1. MnFeW2P4 [P-3m1, trigonal], 1/1 SL: WC (remark: doubtful: it includes the strain energy of another functional's geometry) ΔEf -0.54 eV atom⁻¹